First-principles data

* ZrTi3Se8, freestanding sheet: vdW-DF3-opt2 IP 5.6 eV
* PbCd2SeTe2 (space group Cm), (010) surface, 4.5 Å film: r2SCAN meta-GGA IP 5.5 eV
* orthorhombic AgGaS2 (AGS) (space group Pmn2_1), (100) surface plane, d_slab = 3.9 Å: MGGAC IP 6.0 eV
* HgZn4Te5 (space group Imm2), (100) surface, 4.3 Å film: HSE03 IP 5.7 eV
* Sr2CaI6, neutral vacancy on the iodine sublattice (next to 3 Sr) in a sheet, 45-atom simulation cell: HISS (remark: doubtful) IP 4.3 eV
* monoclinic CsAuSe2S(001) surface (space group C2/c), d_slab = 14.1 Å: sX-LDA IP 5.4 eV
* monoclinic Ti2GeO6(110) surface (space group C2/c), d_slab = 7.7 Å: DFT-LDA IP 8.3 eV
* antifluorite dipotassium polonide(111) surface, d_slab = 14.3 Å: HSE12 IP 4.1 eV
* CsMgTlCl6 (space group P312), (11-20) surface, 6.6 Å film: HISS+SOC IP 8.6 eV
* triclinic Pb2AuI7(100) surface (space group P-1), d_slab = 17.3 Å: r2SCAN meta-GGA IP 6.1 eV
* monoclinic HfTeSe4 (space group P2/m), freestanding sheet, 4L: HSE06+D3(BJ) IP 5.8 eV
* alpha-uranyl oxide(10-10) surface (space group P-3m1), d_slab = 19.5 Å: HISS+SOC IP 8.9 eV
* tetragonal LiRaAgAs2(100) surface (space group I-4m2), d_slab = 9.2 Å: MVS IP 2.8 eV
* monoclinic BaWO4 (barium tungsten oxide) (space group P2_1/m), (001) surface plane, d_slab = 21.8 Å: GGA-PBEsol IP 6.5 eV
* trigonal K6O2Se(11-20) surface (space group P-31m), d_slab = 6.9 Å: r2SCAN meta-GGA IP 2.1 eV
* orthorhombic MgCdO2(010) surface (space group Pmmn), d_slab = 6.7 Å: HSEsol IP 5.8 eV
* monoclinic Ga2TeSe (space group C2/m), freestanding sheet, layer count 1: rVV10 IP 5.6 eV
* rhombohedral KTlCl2(11-20) surface (space group R3m), d_slab = 8.7 Å: r2SCAN+SOC IP 5.9 eV
* trigonal Sn2PtSe6 (space group P-31m), freestanding sheet, 4L: HSE06 hybrid DFT IP 6.3 eV
* WSSe, freestanding sheet: HSE06 hybrid DFT IP 5.8 eV
* tetragonal CaHI (calcium hydride iodide) (space group P4/nmm), freestanding sheet, 3L: r2SCAN+D3(BJ) IP 6.6 eV
* tetragonal Mg4ZnSe5(100) surface (space group I-4m2), d_slab = 4.1 Å: HSE06 hybrid DFT IP 6.9 eV
* KLiTlSb (space group R3m), (11-20) surface, 9.4 Å film: GGA-PBEsol IP 3.5 eV
* Rb5H3Cl2 (space group C2/m), (100) surface, 6.2 Å film: optB88-vdW IP 3.4 eV
* trigonal Pb2SnSeTe2(11-20) surface (space group P3m1), d_slab = 8.9 Å: r2SCAN meta-GGA IP 4.7 eV
* CdBr2, sheet: PBEsol+D3(BJ) IP 7.0 eV
* tetragonal GaNbO4 (gallium orthoniobate) (space group I4_1md), (110) surface plane, d_slab = 7.0 Å: HSE06 hybrid DFT IP 8.9 eV
* monoclinic Mg3S2Se(010) surface (space group Cc), d_slab = 6.1 Å: HISS IP 6.9 eV
* hexagonal LiAgC2(11-20) surface (space group P-6m2), d_slab = 9.4 Å: HLE16 IP 7.0 eV
* HfSe2, sheet: r2SCAN+D3(BJ) IP 5.9 eV
* trigonal CsNaPH(11-20) surface (space group P3m1), d_slab = 10.2 Å: r2SCAN+D3(BJ) IP 2.9 eV
* monoclinic MgSn5Te6(010) surface (space group C2/m), d_slab = 13.2 Å: vdW-DF3-opt1 IP 4.7 eV